## AgBiOS [P4/nmm]
r²SCAN+rVV10 results
bulk modulus B: 92 GPa

## CaGe(PO4)2 (311) surface [No. 15]
r2SCAN meta-GGA results
surface formation energy: 0.71 J m-2

## AgCuZnSiTe4 [No. 82]
r2SCAN meta-GGA results
density: 5.71 g cm⁻³
energy relative to competing phases: 1 meV/atom
atomisation energy per atom: 2.98 eV per atom

## Sc2NCl2 [No. 164]
r2SCAN meta-GGA results
first peak position above the first inflection point: 2.1 eV